{"compound": "NaAgCl2", "space_group": "P-3m1", "method": "PBE", "mean electron mass [m_e]": 0.42}